First-principles data

| Compound | Space group | Method | Result |
|---|---|---|---|
| Sr3GeO | Imma | r2SCAN+rVV10 | calculated Eg^dir 0.40 eV |
| NaGdFeH6 | F-43m | HSE06 hybrid DFT | calculated Eg^dir 3.88 eV |
| zirconium tungsten molybdate (ZrWMoO8) | R3 | HSE06 hybrid DFT | calculated Eg^dir 4.51 eV; calculated band gap with SOC 4.36 eV; calculated min. direct gap (incl. SOC) 4.49 eV |
| SrCdMn2Cl8 | P2/m | HSE06 hybrid DFT | calculated Eg^dir 4.63 eV |
| Rb3NiF7 | P4/mbm | HSE06 hybrid DFT | calculated Eg^dir 2.87 eV; calculated band gap with SOC 2.85 eV |
| K2TlAlO4 | I-4 | HSE06 hybrid DFT | calculated Eg^dir 3.56 eV; calculated band gap with SOC 3.34 eV; calculated min. direct gap (incl. SOC) 3.56 eV |
| C8H20I4N2Pb | P2_1/c | r2SCAN+rVV10 | calculated Eg^dir 2.50 eV; calculated band gap with SOC 1.75 eV |
| CaAuF4 | I4/mcm | r2SCAN meta-GGA | calculated Eg^dir 1.54 eV; calculated band gap with SOC 1.40 eV |